Computed values

Calculations on R3m InGaZnO4 with 11.1% of the In atoms replaced by As (1.4×10²¹ cm⁻³) (crystalline, Ga and Zn in distinct layers, ordered neutral dopants, lattice constants fixed at pristine r2SCAN values, dopant site symmetry m, SOC neglected) with HSE06 on r2SCAN geometries (remark: not checked against measurements; another form is close in energy, and other methods may prefer it; the conduction band edge is ill-defined) yield a shift on doping of the lowest level into which the conduction band edge splits of -1.957 eV, a spectral weight of the lowest level into which the conduction band edge splits of 20 %, a shift on doping of the second-lowest level into which the conduction band edge splits of 0.376 eV and a spectral weight of the second-lowest level into which the conduction band edge splits of 78 %.
With LAK on r2SCAN geometries, we obtain for c-Ge (Fd-3m) containing 1.4×10²¹ Be atoms per cm³ on lattice sites (3.12 at.%) (periodic dopants in charge state q = 0, undoped lattice parameters from r2SCAN, w/o SOC, CB edge taken as Ec(L)) (remark: not checked against measurements) a shift on doping of the lowest level into which the conduction band edge splits of 0.118 eV, a spectral weight of the lowest level into which the conduction band edge splits of 75 %, a shift on doping of the second-lowest level into which the conduction band edge splits of 0.444 eV and a spectral weight of the second-lowest level into which the conduction band edge splits of 20 %.
With LAK on r2SCAN+rVV10 geometries, we obtain for 2H-MoS2 (space group P63/mmc) with Sn replacing 4.17% of the Mo atoms (7.7×10²⁰ cm⁻³) (no SOC, bulk layered, periodic neutral dopants at the undoped r2SCAN+rVV10 lattice constants, mm2 site) (remark: not checked against measurements; another form is close in energy, and other methods may prefer it) a shift on doping of the lowest level into which the conduction band edge splits (majority spin) of -0.386 eV, a spectral weight of the lowest level into which the conduction band edge splits (majority spin) of 9 %, a shift on doping of the second-lowest level into which the conduction band edge splits (majority spin) of -0.125 eV, a spectral weight of the second-lowest level into which the conduction band edge splits (majority spin) of 23 %, a shift on doping of the third-lowest level into which the conduction band edge splits (majority spin) of -0.058 eV and a spectral weight of the third-lowest level into which the conduction band edge splits (majority spin) of 13 %.
Calculations on B-doped GaAs (F-43m, 3.4×10²⁰ cm⁻³, 1.56% of Ga sites substituted) (periodic dopants in charge state q = 0, undoped lattice parameters from r2SCAN, w/o SOC) with TASK on r2SCAN geometries (remark: not checked against measurements) yield a shift on doping of the lowest level into which the conduction band edge splits of -0.080 eV, a spectral weight of the lowest level into which the conduction band edge splits of 89 %, a shift on doping of the second-lowest level into which the conduction band edge splits of 0.263 eV and a spectral weight of the second-lowest level into which the conduction band edge splits of 9 %.
Calculations on 2H-MoS2 (P63/mmc) with N on 1.56% of the S sites (5.8×10²⁰ cm⁻³) (bulk layered crystal, periodic array of neutral dopants, at the undoped r2SCAN+rVV10 lattice, no spin-orbit coupling) with LAK on r2SCAN+rVV10 geometries (remark: not checked against measurements) yield a shift on doping of the lowest level into which the conduction band edge splits of 0.025 eV, a spectral weight of the lowest level into which the conduction band edge splits of 68 %, a shift on doping of the second-lowest level into which the conduction band edge splits of 0.088 eV and a spectral weight of the second-lowest level into which the conduction band edge splits of 27 %.
Calculations on gallium-doped cubic ZnS (space group F-43m), 3.12% Zn-site substitution, 8.0×10²⁰ cm⁻³ (periodic dopants in charge state q = 0, undoped lattice parameters from r2SCAN, w/o SOC) with DFT (r2SCAN) (remark: not checked against measurements; its carriers are neither clearly free nor bound; the conduction band edge is ill-defined) yield a shift on doping of the lowest level into which the conduction band edge splits (majority spin) of -0.461 eV, a spectral weight of the lowest level into which the conduction band edge splits (majority spin) of 48 %, a shift on doping of the second-lowest level into which the conduction band edge splits (majority spin) of 0.271 eV and a spectral weight of the second-lowest level into which the conduction band edge splits (majority spin) of 50 %.
Calculations on 2H-MoSe2 (P63/mmc) with Ti on 4.17% of the Mo sites (6.7×10²⁰ cm⁻³) (bulk layered crystal, periodic array of neutral dopants, at the undoped r2SCAN+rVV10 lattice, no spin-orbit coupling) with HSE06 on r2SCAN+rVV10 geometries (remark: not checked against measurements; its carriers are neither clearly free nor bound) yield a shift on doping of the lowest level into which the conduction band edge splits of 0.006 eV, a spectral weight of the lowest level into which the conduction band edge splits of 46 %, a shift on doping of the second-lowest level into which the conduction band edge splits of 0.084 eV and a spectral weight of the second-lowest level into which the conduction band edge splits of 44 %.
With DFT (r2SCAN), we obtain for 4H-SiC (P63mc) with Mn on 2.78% of the Si sites (1.3×10²¹ cm⁻³) (periodic array of neutral dopants, site beside 4 C (quasi-cubic), at the undoped r2SCAN lattice, site symmetry 3m, no spin-orbit coupling) (remark: not checked against measurements; another form is close in energy, and other methods may prefer it) a shift on doping of the lowest level into which the conduction band edge splits (minority spin) of -0.311 eV, a spectral weight of the lowest level into which the conduction band edge splits (minority spin) of 33 %, a shift on doping of the second-lowest level into which the conduction band edge splits (minority spin) of -0.006 eV, a spectral weight of the second-lowest level into which the conduction band edge splits (minority spin) of 27 %, a shift on doping of the third-lowest level into which the conduction band edge splits (minority spin) of 0.081 eV and a spectral weight of the third-lowest level into which the conduction band edge splits (minority spin) of 12 %.
Calculations on R3m InGaZnO4 with 11.1% of the Ga atoms replaced by Sb (1.4×10²¹ cm⁻³) (crystalline, Ga and Zn in distinct layers, ordered neutral dopants, lattice constants fixed at pristine r2SCAN values, dopant site symmetry m, SOC neglected) with LAK on r2SCAN geometries (remark: not checked against measurements; another form is close in energy, and other methods may prefer it; the conduction band edge is ill-defined) yield a shift on doping of the lowest level into which the conduction band edge splits of -0.764 eV, a spectral weight of the lowest level into which the conduction band edge splits of 66 %, a shift on doping of the second-lowest level into which the conduction band edge splits of 0.926 eV and a spectral weight of the second-lowest level into which the conduction band edge splits of 33 %.
With DFT (r2SCAN), we obtain for AlP (F-43m) with S on 1.56% of the P sites (3.8×10²⁰ cm⁻³) (periodic array of neutral dopants, at the undoped r2SCAN lattice, no spin-orbit coupling) (remark: not checked against measurements) a shift on doping of the lowest level into which the conduction band edge splits of -0.078 eV, a spectral weight of the lowest level into which the conduction band edge splits of 32 %, a shift on doping of the second-lowest level into which the conduction band edge splits of -0.004 eV and a spectral weight of the second-lowest level into which the conduction band edge splits of 67 %.
Calculations on Ge (Fd-3m) with S on 0.781% of the Ge sites (3.4×10²⁰ cm⁻³) (periodic array of neutral dopants, at the undoped r2SCAN lattice, no spin-orbit coupling, conduction band edge taken at L) with DFT (r2SCAN) (remark: not checked against measurements; its carriers are neither clearly free nor bound) yield a shift on doping of the lowest level into which the conduction band edge splits of -0.612 eV, a spectral weight of the lowest level into which the conduction band edge splits of 9 %, a shift on doping of the second-lowest level into which the conduction band edge splits of -0.021 eV, a spectral weight of the second-lowest level into which the conduction band edge splits of 74 %, a shift on doping of the third-lowest level into which the conduction band edge splits of 0.219 eV and a spectral weight of the third-lowest level into which the conduction band edge splits of 9 %.
Calculations on P-4m2 GaAlAs2 with 6.8×10²⁰ Mg atoms/cm³ occupying 6.25% of the Ga positions (ordered alloy, periodic dopants in charge state q = 0, undoped lattice parameters from r2SCAN, w/o SOC) with DFT (r2SCAN) (remark: not checked against measurements) yield a shift on doping of the lowest level into which the conduction band edge splits of 0.041 eV, a spectral weight of the lowest level into which the conduction band edge splits of 72 %, a shift on doping of the second-lowest level into which the conduction band edge splits of 0.264 eV, a spectral weight of the second-lowest level into which the conduction band edge splits of 12 %, a shift on doping of the third-lowest level into which the conduction band edge splits of 0.589 eV and a spectral weight of the third-lowest level into which the conduction band edge splits of 9 %.
With LAK on r2SCAN geometries, we obtain for Cl-doped ZnTe (F-43m, 2.8×10²⁰ cm⁻³, 1.56% of Te sites substituted) (without spin-orbit coupling, r2SCAN+rVV10 cell size and shape kept as before doping, periodically spaced neutral dopants) (remark: not checked against measurements; the conduction band edge is ill-defined) a shift on doping of the lowest level into which the conduction band edge splits of -0.273 eV, a spectral weight of the lowest level into which the conduction band edge splits of 48 %, a shift on doping of the second-lowest level into which the conduction band edge splits of 0.106 eV and a spectral weight of the second-lowest level into which the conduction band edge splits of 46 %.
Calculations on Se-doped AlAs (F-43m, 3.4×10²⁰ cm⁻³, 1.56% of As sites substituted) (periodic dopants in charge state q = 0, undoped lattice parameters from r2SCAN, w/o SOC) with TASK on r2SCAN geometries (remark: not checked against measurements) yield a shift on doping of the lowest level into which the conduction band edge splits of -0.109 eV, a spectral weight of the lowest level into which the conduction band edge splits of 32 %, a shift on doping of the second-lowest level into which the conduction band edge splits of -0.020 eV and a spectral weight of the second-lowest level into which the conduction band edge splits of 67 %.
Calculations on AlAs (F-43m) with Te on 3.12% of the As sites (6.8×10²⁰ cm⁻³) (periodic array of neutral dopants, at the undoped r2SCAN lattice, no spin-orbit coupling) with LAK on r2SCAN geometries (remark: not checked against measurements) yield a shift on doping of the lowest level into which the conduction band edge splits of -0.146 eV, a spectral weight of the lowest level into which the conduction band edge splits of 33 %, a shift on doping of the second-lowest level into which the conduction band edge splits of 0.000 eV and a spectral weight of the second-lowest level into which the conduction band edge splits of 67 %.
Calculations on N-doped ZnTe (F-43m, 2.8×10²⁰ cm⁻³, 1.56% of Te sites substituted) (without spin-orbit coupling, r2SCAN+rVV10 cell size and shape kept as before doping, periodically spaced neutral dopants) with DFT (r2SCAN) (remark: not checked against measurements) yield a shift on doping of the lowest level into which the conduction band edge splits of -0.327 eV, a spectral weight of the lowest level into which the conduction band edge splits of 53 %, a shift on doping of the second-lowest level into which the conduction band edge splits of 0.203 eV and a spectral weight of the second-lowest level into which the conduction band edge splits of 41 %.
Calculations on c-Ge (Fd-3m) containing 1.4×10²¹ V atoms per cm³ on lattice sites (3.12 at.%) (periodic dopants in charge state q = 0, undoped lattice parameters from r2SCAN, w/o SOC, CB edge taken as Ec(L)) with LAK on r2SCAN geometries (remark: not checked against measurements) yield a shift on doping of the lowest level into which the conduction band edge splits (majority spin) of 0.048 eV, a spectral weight of the lowest level into which the conduction band edge splits (majority spin) of 62 %, a shift on doping of the second-lowest level into which the conduction band edge splits (majority spin) of 0.530 eV and a spectral weight of the second-lowest level into which the conduction band edge splits (majority spin) of 17 %.
With DFT (r2SCAN), we obtain for CdTe (F-43m) with N on 1.56% of the Te sites (2.3×10²⁰ cm⁻³) (periodic array of neutral dopants, at the undoped r2SCAN+rVV10 lattice, no spin-orbit coupling) (remark: not checked against measurements) a shift on doping of the lowest level into which the conduction band edge splits of -0.123 eV, a spectral weight of the lowest level into which the conduction band edge splits of 89 %, a shift on doping of the second-lowest level into which the conduction band edge splits of 0.700 eV and a spectral weight of the second-lowest level into which the conduction band edge splits of 9 %.
Calculations on Tl-doped InP (F-43m, 6.1×10²⁰ cm⁻³, 3.12% of In sites substituted) (without spin-orbit coupling, r2SCAN+rVV10 cell size and shape kept as before doping, periodically spaced neutral dopants) with TASK on r2SCAN geometries (remark: not checked against measurements) yield a shift on doping of the lowest level into which the conduction band edge splits of -0.094 eV, a spectral weight of the lowest level into which the conduction band edge splits of 89 %, a shift on doping of the second-lowest level into which the conduction band edge splits of 0.328 eV and a spectral weight of the second-lowest level into which the conduction band edge splits of 10 %.
Calculations on Bi-doped 4H-SiC (P6₃mc, 1.56% of C sites substituted, 7.6×10²⁰ cm⁻³) (neutral dopant in a periodic supercell, hexagonal site with 4 Si neighbors, undoped r2SCAN lattice parameters, 3m site symmetry, without SOC) with DFT (r2SCAN) (remark: not checked against measurements; another form is close in energy, and other methods may prefer it) yield a shift on doping of the lowest level into which the conduction band edge splits of -0.429 eV, a spectral weight of the lowest level into which the conduction band edge splits of 21 %, a shift on doping of the second-lowest level into which the conduction band edge splits of -0.083 eV, a spectral weight of the second-lowest level into which the conduction band edge splits of 10 %, a shift on doping of the third-lowest level into which the conduction band edge splits of 0.023 eV and a spectral weight of the third-lowest level into which the conduction band edge splits of 64 %.
Calculations on 2H-MoSe2 (space group P63/mmc) with Sn replacing 4.17% of the Mo atoms (6.7×10²⁰ cm⁻³) (bulk layered material, ordered neutral dopants, lattice constants fixed at pristine r2SCAN+rVV10 values, SOC neglected) with r2SCAN on r2SCAN+rVV10 geometries (remark: not checked against measurements) yield a shift on doping of the lowest level into which the conduction band edge splits (majority spin) of -0.283 eV, a spectral weight of the lowest level into which the conduction band edge splits (majority spin) of 13 %, a shift on doping of the second-lowest level into which the conduction band edge splits (majority spin) of -0.122 eV, a spectral weight of the second-lowest level into which the conduction band edge splits (majority spin) of 14 %, a shift on doping of the third-lowest level into which the conduction band edge splits (majority spin) of -0.070 eV and a spectral weight of the third-lowest level into which the conduction band edge splits (majority spin) of 34 %.
Calculations on cubic BN (F-43m) with Ge on 1.56% of the N sites (1.3×10²¹ cm⁻³) (periodic array of neutral dopants, at the undoped r2SCAN lattice, site symmetry 3m, no spin-orbit coupling) with HSE06 on r2SCAN geometries (remark: not checked against measurements; another form is close in energy, and other methods may prefer it) yield a shift on doping of the lowest level into which the conduction band edge splits (minority spin) of -0.035 eV, a spectral weight of the lowest level into which the conduction band edge splits (minority spin) of 32 %, a shift on doping of the second-lowest level into which the conduction band edge splits (minority spin) of 0.041 eV and a spectral weight of the second-lowest level into which the conduction band edge splits (minority spin) of 66 %.
With TASK on r2SCAN geometries, we obtain for substitutionally Ge-doped MgZnO2 (Pmc21, 6.25% of Zn sites, 1.3×10²¹ cm⁻³) (ordered alloy, periodic neutral dopants, undoped r2SCAN lattice, site symmetry m, no SOC) (remark: not checked against measurements; another form is close in energy, and other methods may prefer it; the conduction band edge is ill-defined) a shift on doping of the lowest level into which the conduction band edge splits of -2.190 eV, a spectral weight of the lowest level into which the conduction band edge splits of 18 %, a shift on doping of the second-lowest level into which the conduction band edge splits of 0.360 eV and a spectral weight of the second-lowest level into which the conduction band edge splits of 77 %.
Calculations on cubic BN (F-43m) with S on 3.12% of the N sites (2.7×10²¹ cm⁻³) (periodic array of neutral dopants, at the undoped r2SCAN lattice, no spin-orbit coupling) with TASK on r2SCAN geometries (remark: not checked against measurements) yield a shift on doping of the lowest level into which the conduction band edge splits of -0.340 eV, a spectral weight of the lowest level into which the conduction band edge splits of 33 %, a shift on doping of the second-lowest level into which the conduction band edge splits of -0.269 eV and a spectral weight of the second-lowest level into which the conduction band edge splits of 66 %.
With LAK on r2SCAN geometries, we obtain for P-4m2 GaAlAs2 with 6.8×10²⁰ Be atoms/cm³ occupying 6.25% of the Ga positions (ordered alloy, periodic dopants in charge state q = 0, undoped lattice parameters from r2SCAN, w/o SOC) (remark: not checked against measurements) a shift on doping of the lowest level into which the conduction band edge splits of 0.037 eV, a spectral weight of the lowest level into which the conduction band edge splits of 50 %, a shift on doping of the second-lowest level into which the conduction band edge splits of 0.095 eV and a spectral weight of the second-lowest level into which the conduction band edge splits of 39 %.
Calculations on AlAs (F-43m) with 6.25% of the As atoms replaced by Se (1.4×10²¹ cm⁻³) (periodic dopants in charge state q = 0, undoped lattice parameters from r2SCAN, w/o SOC) with DFT (r2SCAN) (remark: not checked against measurements) yield a shift on doping of the lowest level into which the conduction band edge splits of -0.201 eV, a spectral weight of the lowest level into which the conduction band edge splits of 32 %, a shift on doping of the second-lowest level into which the conduction band edge splits of 0.002 eV and a spectral weight of the second-lowest level into which the conduction band edge splits of 67 %.
With TASK on r2SCAN geometries, we obtain for V-doped 4H-SiC (P6₃mc, 1.56% of Si sites substituted, 7.6×10²⁰ cm⁻³) (ordered neutral k-site dopants, 4 C neighbors, undoped-host lattice (r2SCAN), site sym. m, w/o SOC) (remark: not checked against measurements; another form is close in energy, and other methods may prefer it) a shift on doping of the lowest level into which the conduction band edge splits (majority spin) of -0.275 eV, a spectral weight of the lowest level into which the conduction band edge splits (majority spin) of 11 %, a shift on doping of the second-lowest level into which the conduction band edge splits (majority spin) of -0.234 eV, a spectral weight of the second-lowest level into which the conduction band edge splits (majority spin) of 13 %, a shift on doping of the third-lowest level into which the conduction band edge splits (majority spin) of -0.089 eV and a spectral weight of the third-lowest level into which the conduction band edge splits (majority spin) of 25 %.
Calculations on 2H-WS2 (space group P63/mmc) with Ti replacing 4.17% of the W atoms (7.7×10²⁰ cm⁻³) (bulk layered material, ordered neutral dopants, lattice constants fixed at pristine r2SCAN+rVV10 values, SOC neglected) with r2SCAN on r2SCAN+rVV10 geometries (remark: not checked against measurements; its carriers just fill a band of the ordered array, and might be free in a random alloy) yield a shift on doping of the lowest level into which the conduction band edge splits of 0.030 eV, a spectral weight of the lowest level into which the conduction band edge splits of 58 %, a shift on doping of the second-lowest level into which the conduction band edge splits of 0.100 eV and a spectral weight of the second-lowest level into which the conduction band edge splits of 38 %.
Calculations on MgZnO2 (Pmc21) with Mo on 6.25% of the Mg sites (1.3×10²¹ cm⁻³) (ordered alloy, periodic array of neutral dopants, at the undoped r2SCAN lattice, site symmetry 1, no spin-orbit coupling) with DFT (r2SCAN) (remark: not checked against measurements; another form is close in energy, and other methods may prefer it) yield a shift on doping of the lowest level into which the conduction band edge splits (majority spin) of -0.205 eV, a spectral weight of the lowest level into which the conduction band edge splits (majority spin) of 78 %, a shift on doping of the second-lowest level into which the conduction band edge splits (majority spin) of 0.238 eV and a spectral weight of the second-lowest level into which the conduction band edge splits (majority spin) of 19 %.
Calculations on C-doped GaSb (F-43m, 5.5×10²⁰ cm⁻³, 3.12% of Ga sites substituted) (without spin-orbit coupling, r2SCAN+rVV10 cell size and shape kept as before doping, periodically spaced neutral dopants) with TASK on r2SCAN geometries (remark: not checked against measurements; its carriers are neither clearly free nor bound; the conduction band edge is ill-defined) yield a shift on doping of the lowest level into which the conduction band edge splits of -0.926 eV, a spectral weight of the lowest level into which the conduction band edge splits of 30 %, a shift on doping of the second-lowest level into which the conduction band edge splits of 0.129 eV, a spectral weight of the second-lowest level into which the conduction band edge splits of 56 %, a shift on doping of the third-lowest level into which the conduction band edge splits of 0.687 eV and a spectral weight of the third-lowest level into which the conduction band edge splits of 7 %.
With TASK on r2SCAN+rVV10 geometries, we obtain for HfS2 (P-3m1) with Ta on 2.08% of the Hf sites (3.1×10²⁰ cm⁻³) (bulk layered crystal, periodic array of neutral dopants, at the undoped r2SCAN+rVV10 lattice, no spin-orbit coupling) (remark: not checked against measurements) a shift on doping of the lowest level into which the conduction band edge splits (majority spin) of -0.113 eV, a spectral weight of the lowest level into which the conduction band edge splits (majority spin) of 37 %, a shift on doping of the second-lowest level into which the conduction band edge splits (majority spin) of 0.049 eV and a spectral weight of the second-lowest level into which the conduction band edge splits (majority spin) of 50 %.
With HSE06 on r2SCAN geometries, we obtain for 3C-SiC (F-43m) with Pb on 6.25% of the C sites (3.0×10²¹ cm⁻³) (periodic array of neutral dopants, at the undoped r2SCAN lattice, no spin-orbit coupling) (remark: not checked against measurements; the doped cell is a semimetal; the conduction band edge is ill-defined) a shift on doping of the lowest level into which the conduction band edge splits of -0.924 eV, a spectral weight of the lowest level into which the conduction band edge splits of 29 %, a shift on doping of the second-lowest level into which the conduction band edge splits of 0.254 eV and a spectral weight of the second-lowest level into which the conduction band edge splits of 63 %.